r²SCAN predicts that Ge substituting for Si at the type-A NiSi2(111)/Si(111) interface (incorporated dose: 0.49x10^14 at/cm2) (remark: an idealized interface; this method failed its lab check) has a segregation energy from bulk Si of -0.01 eV, an interfacial segregation energy relative to bulk NiSi2 of -0.47 eV and a change in electron barrier height upon doping of 0.00 eV.